First-principles data

Ta (Im$\bar{3}$m) (in biaxial tension in (111), equal strains in the plane, free along its normal) was studied in r²SCAN (remark: past the first instability in r2SCAN), where its elastic strain energy per atom under a biaxial strain of 8% equals 154.7 meV atom⁻¹, its elastic strain energy per atom under a biaxial strain of 10% equals 239.2 meV atom⁻¹, its elastic strain energy per atom under a biaxial strain of 12% equals 343.9 meV atom⁻¹, its elastic strain energy per atom under a biaxial strain of 14% equals 467.0 meV atom⁻¹, its elastic strain energy per atom under a biaxial strain of 16% equals 605.5 meV atom⁻¹ and its elastic strain energy per atom under a biaxial strain of 18% equals 756.3 meV atom⁻¹. NiSi (Pnma) (MnP-type structure, axes b < a < c, in shear on (001) along [010], other stresses relaxed) was studied in r²SCAN, where its strain energy at 1.4% shear strain equals 0.9 meV atom⁻¹, its strain energy at 3.5% shear strain equals 5.4 meV atom⁻¹, its strain energy at 7% shear strain equals 20.9 meV atom⁻¹, its strain energy at 8.8% shear strain equals 31.4 meV atom⁻¹, its strain energy at 9.9% shear strain equals 38.6 meV atom⁻¹ and its strain energy at 10.5% shear strain equals 42.6 meV atom⁻¹. Within r²SCAN, NTa (P$\bar{6}$m2) (WC-type structure, in shear on (0001) along [1-100], other stresses relaxed) is found to have a strain energy at 1.4% shear strain of 1.7 meV atom⁻¹, a strain energy at 3.5% shear strain of 10.3 meV atom⁻¹, a strain energy at 7% shear strain of 40.6 meV atom⁻¹, a strain energy at 10.5% shear strain of 88.7 meV atom⁻¹, a strain energy at 14% shear strain of 150.0 meV atom⁻¹ and a strain energy at 15.9% shear strain of 185.4 meV atom⁻¹. ZrB2 (P6/mmm) (AlB2-type structure, in shear on (10-11) along [-12-10], other stresses relaxed) was studied in r²SCAN, where its strain energy at 1.4% shear strain equals 1.6 meV atom⁻¹, its strain energy at 3.5% shear strain equals 10.1 meV atom⁻¹, its strain energy at 7% shear strain equals 40.2 meV atom⁻¹, its strain energy at 10.5% shear strain equals 89.1 meV atom⁻¹, its strain energy at 14% shear strain equals 154.5 meV atom⁻¹ and its strain energy at 17.5% shear strain equals 233.8 meV atom⁻¹. HfO$_2$ (P2$_1$/c) (baddeleyite structure, axes a < b < c, β = 100°, in compression along [001], other stresses relaxed) was studied in r²SCAN (remark: past the first instability in r2SCAN), where its deformation energy (20% compressive strain) equals 279.6 meV atom⁻¹, its deformation energy (22% compressive strain) equals 369.7 meV atom⁻¹, its deformation energy (24% compressive strain) equals 487.6 meV atom⁻¹, its deformation energy (25% compressive strain) equals 556.6 meV atom⁻¹ and its deformation energy (25.5% compressive strain) equals 592.2 meV atom⁻¹. Within r²SCAN, CdTe (F-43m) (in tension along [110], other stresses relaxed) is found to have a stored elastic energy at 26.2% elongation of 172.3 meV atom⁻¹ and a stored elastic energy at 27.5% elongation of 182.3 meV atom⁻¹. Within r²SCAN, an ordered alloy with Mg on 1 of 16 Si sites in Si (Fd$\bar{3}$m) (neutral Si15Mg cell of symmetry F-43m, in shear on (111) along [11-2], other stresses relaxed) is found to have a strain energy at 42% shear strain of 252.2 meV atom⁻¹. Within r²SCAN, InP (F$\bar{4}$3m) (in compression along [110], other stresses relaxed) is found to have a deformation energy (12% compressive strain) of 129.6 meV atom⁻¹. Within r²SCAN, GaAs (F-43m) (in tension along [211], other stresses relaxed) is found to have a stored elastic energy at 15% elongation of 157.0 meV atom⁻¹, a stored elastic energy at 17.5% elongation of 201.7 meV atom⁻¹, a stored elastic energy at 20% elongation of 246.5 meV atom⁻¹ and a stored elastic energy at 22.5% elongation of 287.9 meV atom⁻¹. Within r²SCAN, Ga2O3 (C2/m) (β-gallia-type structure, axes b < c < a, β = 104°, in tension along [001], other stresses relaxed) is found to have a stored elastic energy at 8.1% elongation of 44.6 meV atom⁻¹, a stored elastic energy at 8.4% elongation of 47.3 meV atom⁻¹, a stored elastic energy at 8.8% elongation of 49.9 meV atom⁻¹ and a stored elastic energy at 10% elongation of 57.4 meV atom⁻¹. Within r²SCAN, MoSi$_2$ (I4/mmm) (C11b structure, in shear on (011) along [100], other stresses relaxed) is found to have a strain energy at 1.4% shear strain of 1.7 meV atom⁻¹, a strain energy at 3.5% shear strain of 10.4 meV atom⁻¹, a strain energy at 7% shear strain of 41.3 meV atom⁻¹, a strain energy at 10.5% shear strain of 91.3 meV atom⁻¹ and a strain energy at 14% shear strain of 157.7 meV atom⁻¹. Within r²SCAN, Ir (Fm$\bar{3}$m) (in shear on (001) along [100], other stresses relaxed) is found to have a strain energy at 1.4% shear strain of 2.4 meV atom⁻¹, a strain energy at 3.5% shear strain of 14.9 meV atom⁻¹, a strain energy at 7% shear strain of 58.0 meV atom⁻¹ and a strain energy at 10.5% shear strain of 124.1 meV atom⁻¹. Within r²SCAN, Ge (Fd-3m) (in tension along [210], other stresses relaxed) is found to have a stored elastic energy at 15% elongation of 153.3 meV atom⁻¹, a stored elastic energy at 17.5% elongation of 197.6 meV atom⁻¹, a stored elastic energy at 20% elongation of 243.3 meV atom⁻¹, a stored elastic energy at 22.5% elongation of 288.1 meV atom⁻¹, a stored elastic energy at 25% elongation of 331.6 meV atom⁻¹ and a stored elastic energy at 27.5% elongation of 373.5 meV atom⁻¹. An ordered alloy with B on 1 of 6 Al sites in AlN (P6$_3$mc) (wurtzite structure, neutral Al5BN6 cell of symmetry P31m, in shear on (10-10) along [-12-10], other stresses relaxed) was studied in r²SCAN, where its strain energy at 1.4% shear strain equals 0.9 meV atom⁻¹, its strain energy at 3.5% shear strain equals 5.4 meV atom⁻¹, its strain energy at 7% shear strain equals 21.3 meV atom⁻¹, its strain energy at 10.5% shear strain equals 46.8 meV atom⁻¹, its strain energy at 14% shear strain equals 80.2 meV atom⁻¹ and its strain energy at 17.5% shear strain equals 119.7 meV atom⁻¹. Within r²SCAN, SiO2 (P3121) (α-quartz structure, in uniaxial strain normal to (11-20), lateral lattice held) is found to have a stored elastic energy at 34.5% elongation of 619.5 meV atom⁻¹ and a stored elastic energy at 36% elongation of 645.8 meV atom⁻¹. N$_4$Si$_3$ (P6$_3$/m) (β-Si3N4-type structure, in shear on (01-10) along [2-1-10], other stresses relaxed) was studied in r²SCAN, where its strain energy at 1.4% shear strain equals 0.8 meV atom⁻¹, its strain energy at 3.5% shear strain equals 4.9 meV atom⁻¹, its strain energy at 7% shear strain equals 19.5 meV atom⁻¹, its strain energy at 10.5% shear strain equals 44.1 meV atom⁻¹, its strain energy at 14% shear strain equals 78.5 meV atom⁻¹ and its strain energy at 17.5% shear strain equals 122.1 meV atom⁻¹. AlNi (Pm$\bar{3}$m) (in shear on (123) along [11-1], other stresses relaxed) was studied in r²SCAN, where its strain energy at 1.4% shear strain equals 0.4 meV atom⁻¹, its strain energy at 3.5% shear strain equals 2.6 meV atom⁻¹, its strain energy at 7% shear strain equals 10.8 meV atom⁻¹, its strain energy at 10.5% shear strain equals 24.6 meV atom⁻¹, its strain energy at 14% shear strain equals 43.5 meV atom⁻¹ and its strain energy at 17.5% shear strain equals 65.9 meV atom⁻¹. Au (Fm$\bar{3}$m) (in shear on (111) along [-1-12], other stresses relaxed) was studied in r²SCAN (remark: past the first instability in r2SCAN), where its strain energy at 10.5% shear strain equals 9.3 meV atom⁻¹, its strain energy at 12.2% shear strain equals 12.4 meV atom⁻¹, its strain energy at 14% shear strain equals 15.6 meV atom⁻¹, its strain energy at 15.7% shear strain equals 18.7 meV atom⁻¹, its strain energy at 17.5% shear strain equals 22.1 meV atom⁻¹ and its strain energy at 21% shear strain equals 28.2 meV atom⁻¹. Within r²SCAN, Al2O3 (R-3c) (corundum-type structure, in tension along [2-1-13], other stresses relaxed) is found to have a stored elastic energy at 10.6% elongation of 97.0 meV atom⁻¹, a stored elastic energy at 11.2% elongation of 105.3 meV atom⁻¹ and a stored elastic energy at 12.5% elongation of 120.6 meV atom⁻¹. Cu (Fm$\bar{3}$m) (in shear on (111) along [-1-12], other stresses relaxed) was studied in r²SCAN, where its strain energy at 1.4% shear strain equals 0.3 meV atom⁻¹, its strain energy at 3.5% shear strain equals 1.8 meV atom⁻¹, its strain energy at 7% shear strain equals 7.6 meV atom⁻¹ and its strain energy at 10.5% shear strain equals 18.2 meV atom⁻¹. Within r²SCAN, C (Fd$\bar{3}$m) (in shear on (111) along [11-2], other stresses relaxed) is found to have a strain energy at 21% shear strain of 347.6 meV atom⁻¹, a strain energy at 24.5% shear strain of 455.7 meV atom⁻¹, a strain energy at 28% shear strain of 570.9 meV atom⁻¹, a strain energy at 31.5% shear strain of 687.4 meV atom⁻¹ and a strain energy at 33.2% shear strain of 741.9 meV atom⁻¹. AsB (F$\bar{4}$3m) (in shear on (111) along [11-2], other stresses relaxed) was studied in r²SCAN, where its strain energy at 42% shear strain equals 548.0 meV atom⁻¹, its strain energy at 45.5% shear strain equals 610.1 meV atom⁻¹ and its strain energy at 49% shear strain equals 671.5 meV atom⁻¹. Within r²SCAN, LiTaO3 (R3c) (LiNbO3-type structure, in shear on (0001) along [-1100], other stresses relaxed) is found to have a strain energy at 1.4% shear strain of 0.6 meV atom⁻¹, a strain energy at 3.5% shear strain of 4.1 meV atom⁻¹, a strain energy at 7% shear strain of 16.4 meV atom⁻¹, a strain energy at 10.5% shear strain of 36.6 meV atom⁻¹ and a strain energy at 14% shear strain of 63.1 meV atom⁻¹. Within r²SCAN, LiNbO$_3$ (R3c) (LiNbO3-type structure, in tension along [2-1-10], other stresses relaxed) is found to have a stored elastic energy at 1% elongation of 0.5 meV atom⁻¹, a stored elastic energy at 2.5% elongation of 3.2 meV atom⁻¹, a stored elastic energy at 5% elongation of 12.8 meV atom⁻¹, a stored elastic energy at 6.2% elongation of 19.5 meV atom⁻¹, a stored elastic energy at 7.5% elongation of 27.4 meV atom⁻¹ and a stored elastic energy at 8.1% elongation of 31.3 meV atom⁻¹. NTi (Fm$\bar{3}$m) (in uniaxial strain normal to (100), lateral lattice held) was studied in r²SCAN (remark: past the first instability in r2SCAN), where its stored elastic energy at 9% elongation equals 105.8 meV atom⁻¹, its stored elastic energy at 12% elongation equals 167.8 meV atom⁻¹, its stored elastic energy at 15% elongation equals 233.8 meV atom⁻¹, its stored elastic energy at 18% elongation equals 300.2 meV atom⁻¹ and its stored elastic energy at 21% elongation equals 364.8 meV atom⁻¹. Within r²SCAN, WSi2 (I4/mmm) (C11b structure, in tension along [001], other stresses relaxed) (remark: past the first instability in r2SCAN) is found to have a stored elastic energy at 10% elongation of 167.0 meV atom⁻¹, a stored elastic energy at 12.5% elongation of 239.4 meV atom⁻¹, a stored elastic energy at 15% elongation of 315.7 meV atom⁻¹, a stored elastic energy at 17.5% elongation of 393.7 meV atom⁻¹ and a stored elastic energy at 20% elongation of 470.7 meV atom⁻¹. Within r²SCAN, InAs (F-43m) (in tension along [100], other stresses relaxed) is found to have a stored elastic energy at 1% elongation of 0.4 meV atom⁻¹, a stored elastic energy at 2.5% elongation of 2.9 meV atom⁻¹, a stored elastic energy at 5% elongation of 11.8 meV atom⁻¹, a stored elastic energy at 7.5% elongation of 26.9 meV atom⁻¹, a stored elastic energy at 10% elongation of 48.5 meV atom⁻¹ and a stored elastic energy at 12.5% elongation of 76.6 meV atom⁻¹. Within r²SCAN, OZn (P6$_3$mc) (wurtzite structure, in tension along [10-10], other stresses relaxed) is found to have a stored elastic energy at 1% elongation of 0.5 meV atom⁻¹, a stored elastic energy at 2.5% elongation of 2.9 meV atom⁻¹, a stored elastic energy at 5% elongation of 11.5 meV atom⁻¹, a stored elastic energy at 7.5% elongation of 25.8 meV atom⁻¹, a stored elastic energy at 10% elongation of 45.8 meV atom⁻¹ and a stored elastic energy at 12.5% elongation of 71.0 meV atom⁻¹. Within r²SCAN, MgO (Fm$\bar{3}$m) (in shear on (001) along [110], other stresses relaxed) is found to have a strain energy at 1.4% shear strain of 0.9 meV atom⁻¹, a strain energy at 3.5% shear strain of 5.6 meV atom⁻¹, a strain energy at 7% shear strain of 22.3 meV atom⁻¹, a strain energy at 10.5% shear strain of 49.4 meV atom⁻¹, a strain energy at 14% shear strain of 86.0 meV atom⁻¹ and a strain energy at 17.5% shear strain of 130.5 meV atom⁻¹. Within r²SCAN, an ordered alloy with In on 1 of 6 Ga sites in GaN (P63mc) (wurtzite structure, neutral Ga5InN6 cell of symmetry P31m, in tension along [0001], other stresses relaxed) is found to have a stored elastic energy at 1% elongation of 1.2 meV atom⁻¹, a stored elastic energy at 2.5% elongation of 7.4 meV atom⁻¹, a stored elastic energy at 5% elongation of 29.1 meV atom⁻¹, a stored elastic energy at 7.5% elongation of 64.3 meV atom⁻¹, a stored elastic energy at 10% elongation of 110.7 meV atom⁻¹ and a stored elastic energy at 12.5% elongation of 164.5 meV atom⁻¹. Within r²SCAN, CoSi$_2$ (Fm$\bar{3}$m) (fluorite-type structure, in compression along [100], other stresses relaxed) (remark: past the first instability in r2SCAN) is found to have a deformation energy (26% compressive strain) of 1231.6 meV atom⁻¹, a deformation energy (28% compressive strain) of 1559.9 meV atom⁻¹ and a deformation energy (30% compressive strain) of 1953.6 meV atom⁻¹. Within r²SCAN, ZrO2 (P42/nmc) (tetragonal structure, in shear on (010) along [100], other stresses relaxed) (remark: past the first instability in r2SCAN) is found to have a strain energy at 22.8% shear strain of 272.6 meV atom⁻¹ and a strain energy at 24.5% shear strain of 304.9 meV atom⁻¹.